Simulation summary

rhombohedral Sc3TiAl8 [#160] by r2SCAN => plasma energy 3.07 eV, RMS Fermi velocity 3.90 ×10⁵ m/s, resistivity–mean free path product (ρλ) 21.6 ×10⁻¹⁶ Ω m², lowest plasma frequency ωp 2.64 eV, largest principal value of ωp 3.26 eV, resistivity × MFP along the best axis 19.2 ×10⁻¹⁶ Ω m²